Compound & Space group & System & Method & Theoretical E$_{gap}$ [eV] \\
\hline
B$_{2}$PSb & No. 160 & uniaxial strain ε = +1.5% along [0001] & HSE & 0.83 \\
TiSn$_{3}$SSe$_{7}$ & No. 156 & - & SCAN & 0.36 \\